First-principles data

compound	space group	case	functional	least plasma energy over polarisations [eV]	reflectance at 633 nm [%]	plasmonic quality −ε1/ε2 at 633 nm	lightness L*	redness a*	yellowness b*
Ir3NiHf4	#38	wavelength: 633, thickness: 10	r2SCAN	1.44	53	0.00	76	2	4
palladium diarsenide	#58	wavelength: 633, thickness: 10	r2SCAN	3.13	55	0.00	79	0.00	-3